Calculated properties

| Crystal | Case | Method | Remark | (0/-1) acceptor level below the conduction band [eV] | (-1/-2) double acceptor level below the conduction band [eV] | (0/-1) acceptor level above the valence band [eV] | (-1/-2) double acceptor level above the valence band [eV] |
|---|---|---|---|---|---|---|---|
| interstitial oxygen in amorphous InGaZnO$_4$ | at a site where it rests at charge 0 as a peroxide ion, with O bonded to Zn at 1.97 Å, Zn at 2.02 Å, In at 2.52 Å, and O bonded to Ga at 1.92 Å, In at 2.23 Å | r²SCAN | a learned potential made the glass; not checked against measurements, and a related check on crystals missed; a single hole may be bound too weakly; one site in one model; a lower form of another sort isn't counted | 0.40 | 0.96 | 0.99 | 0.43 |